Simulation summary

crystal, space group, system, method, result
BaLiAgGeSe4, I-4, +3% uniaxial strain along [001], r2SCAN meta-GGA, volume per atom 27 Å³/atom
Al₃As₂Sb, "P3m1, no. 156", on the lattice of Ga3As2Sb, DFT (PBEsol), Debye temperature from elastic constants 338.9 K